[r²SCAN] Pd2Al3 [No. 164], D5₁₃ lattice, sheared in [0001] on (11-20) with the cell free to relax all other stresses (remark: the indices depend on the axes' setting, which may be turned 180° about c from the usual one): initial shear modulus = 73 GPa